Simulation summary

compound & space group & method & result \\
\hline
NaHI$_2$ & R-3m, rhombohedral & PBE & bulk modulus 10 GPa \\
Na$_2$(OH)I & C2/c, monoclinic & PBE & density 2.49 g/cm³; energy above competing phases 15 meV/atom; cohesive energy 3.06 eV/atom \\
CsCrSbAs & I4/mmm, tetragonal & r2SCAN+rVV10 & volume 32 Å³ per atom \\
FeSc2AlO6 & Pmn21 & r2SCAN+U & net moment 0.0 μB per atom \\